VASP (r2SCAN) gives Al-doped Si with a dopant concentration of 9×10¹⁴/cm³ and +0.36% strain (remark: the next with an even envelope) a splitting ΔE to the next level of 26.6 meV.